Calculated properties

RPBE//rev-vdW-DF2 predicts that the reaction Ir(EtCp)(chd)* + O* → Ir(cyclo[CH2CHCHCHCHCH])(EtCp)* + OH* on Ir(111) precovered with 5.0 O per nm² (1.61 nm² cell, chd: 1,3-cyclohexadiene) (remark: an adsorbed state may be short-lived) has an activation barrier from the separately adsorbed reactants of 1.02 eV.